a monoclinic VSr2N3(001) slab in C2/c, #15 (12.2 Å film) was studied in DFT-HSE06, where its electron affinity equals 1.62 eV.